Simulation summary

gaseous GeMe4, name: tetramethylgermane by ωB97M-V//ωB97X-D3(BJ) -> C 2p character of the orbital vacated on vertical ionization 67 %, Ge 4p character of the orbital vacated on vertical ionization 18 %, H 1s character of the orbital vacated on vertical ionization 10 %, root-mean-square radius of the orbital emptied on vertical ionisation 2.0 Å
Sb on S's site in free-standing monolayer 1T-SnS2 by dielectric-dependent range-separated hybrid r²SCAN (remark: such values missed their lab check) -> (0/-) charge transition level above the VBM 2.08 eV, (0/-) charge transition level below the CBM 1.51 eV, vacuum-referenced (0/-1) charge transition level -5.95 eV
4H-SiC (No. 186), Mg–vacancy complex (MgSi–VC), 4H polytype, charge -1, spin 1/2, on the hexagonal site of C and the quasi-cubic site of Si, about Cs symmetry, nucleus: Si with 4 C at 1.88 to 1.89 Å, 6.26 Å from the atom with the most spin, mean of 2 alike by DFT-HSE06 (remark: the isotropic part lacks core polarization) -> isotropic part of the ²⁹Si hyperfine tensor -15.9 MHz, axial component b of the ²⁹Si hyperfine tensor (A∥ = a + 2b) -1.16 MHz
hydrogen interstitial close to the amorphous Al2O3/amorphous InGa3Zn2O8 interface, amorphous Al2O3 layer, 5.7 Å away from interface 2, bonded to 1 oxygen when the charge is +1 and to 2 aluminum when it is -1 by DFT-r2SCAN (remark: one site in one model; one charge is only metastable; its depth differs with its charge; the same calculation in HSE06 missed its lab check) -> (+1/-1) charge transition level above the a-InGa3Zn2O8 VBM 2.94 eV
the reaction Al(CH3)3F* → Al(CH3)2F* + CH3* on Al/Ir-terminated IrAl(110) by r²SCAN+rVV10//rev-vdW-DF2 (remark: this method puts whole depositions too far uphill) -> ΔE_r (each adsorbed species calculated separately) -0.45 eV
substitutional F at the O site in low-density amorphous InGaZnO4 (ρ = 4.75 g/cm³), E_F at CBM, vs. ½F2 and ½O2, original O-site coordination: 1 Ga (1.82 Å) + 2 In (2.15, 2.16 Å) by DFT-HSE06 (remark: a learned potential made the glass; not checked against measurements; one site in one model) -> formation energy at charge +1 -0.47 eV
unsupported 2-cation-layer (010) slab cleaved from ferroelectric o-Hf0.5Zr0.5O2 (Pca21), polarization along c, alternating Hf and Zr planes, 2 O per 27 Å² cell on each surface replaced by 2 F each by one-shot HSE06 on r²SCAN+rVV10 orbitals and geometries (remark: not checked against measurements; it may have no barrier to the lower form; only metastable; the k-mesh can miss a band edge) -> mean ionization potential (IP) of the top and bottom surfaces 11.19 eV, E_vac − E_CBM averaged over both faces 4.19 eV, calculated VBM–CBM gap (counting any surface states) 7.00 eV
β-Si3N4(0001) with NH2 and NH coverages of 6.0 and 6.0 nm⁻², band of the N-H stretch of weakly hydrogen-bonded NH bonded to two Si (2 modes per cell) at the reacting site before the step N-H* + SiH2I2 → N-SiH2I* + HI, computational cell 1.5 nm² in area by rev-vdW-DF2 -> average bond length for the stretching mode 1.032 Å